First-principles data

Formula & Case & Functional & Remark & Result \\
\hline
TiN(100) (clean surface) & reaction Ru(EtCp)(dmpd) → Ru(dmpd)* + EtCp* (Ru(EtCp)(dmpd) = (2,4-dimethylpentadienyl)(ethylcyclopentadienyl)ruthenium) at a full inhibitor layer of acetylacetone (enol) (bound by Hacac → C5H7O2* + ½ H2; 3.4 per nm²), 1.78 nm² supercell & optB88-vdW//r2SCAN+rVV10 & not checked against measurements; a surface atom is drawn up, over an unknown barrier; from a constrained structure, not a true saddle; its electronic state is in doubt & TS energy relative to separated reactants 4.83 eV; activation energy E_a referenced to the adsorbed state 5.59 eV; TS energy on the inhibited surface relative to that on the uninhibited surface, each at its best site 4.64 eV \\
bare Ru(0001) & reaction [C6H13S]* + Ru(EtCp)2 → EtCp* + [C6H13S]Ru(EtCp) (Ru(EtCp)2 = bis(ethylcyclopentadienyl)ruthenium) at a full inhibitor layer of hexanethiol (bound by HexSH → C6H13S* + ½ H2; 5.7 per nm²), less one molecule per cell,, 1.57 nm² cell & r2SCAN+rVV10 & not checked against measurements; an inhibitor lifts off the surface, over an unknown barrier; includes a rearrangement of the surface; the top may be a constrained point on the way into the layer & TS energy relative to separated reactants 3.02 eV \\
methyl-terminated OSG (SiCOH) with Me/Si ≈ 0.33 (Si₃₀C₁₀O₅₅H₃₀ cell) & reaction Si-CH3 + H2O → Si-OH + CH4 of one molecule with one Si-CH3 bond, attack at the Si of one SiO3C1 unit, 1.83 Å bond taken as typical, leaving C attached to 3 H and 1 Si at 110°, 111° and 111° to this bond & r2SCAN+rVV10 & barely checked against measurements; the glass is a bond-switching model; probably about 0.2 eV too low, to judge by coupled cluster on molecules & reaction barrier measured from the free molecule and the empty glass 1.68 eV; energy barrier relative to the most stable pre-reaction complex at the bond 2.15 eV \\
bare (110) face of molybdenum & reaction [C6H5O]* + MoO2Cl2 → Cl* + [C6H5O]MoO2Cl* at a full inhibitor layer of phenol (bound by phenol → C6H5O* + ½ H2; 2.6 per nm²), 1.54 nm² supercell & rev-vdW-DF2//r2SCAN+rVV10 & not checked against measurements; the top may be a constrained point on the way into the layer & TS energy relative to separated reactants 0.41 eV \\